Simulation summary

[rSCAN] Pb6SnSe7 in R-3 (remark: doubtful): hole mass (harmonic mean over directions) = 0.096 m_e